cubic CoMn2Cr [Fm-3m, No. 225], under biaxial strain of +2.4% in the (110) plane
functional: PBEsol
remark: doubtful
orbital part of the moment on the most strongly magnetic element: 0.013 μ_B
energy relative to the unstrained structure: 14.13 meV/atom
mean in-plane stress σ∥ (positive = tensile): 8.185 GPa

VMnAl2 [P4/mmm], -3% biaxial strain in the (001) plane
functional: LDA
orbital part of the moment on the most strongly magnetic element: 0.030 μ_B
energy relative to the unstrained structure: 9.473 meV/atom
mean in-plane stress σ∥ (positive = tensile): -3.763 GPa

Hf3VCo4 [P4/mmm]
functional: r²SCAN
remark: doubtful
orbital part of the moment on the most strongly magnetic element: 0.059 μ_B

tetragonal Ni9Co2Cr [P4/mmm, No. 123]
functional: r²SCAN
remark: doubtful
orbital part of the moment on the most strongly magnetic element: 0.092 μ_B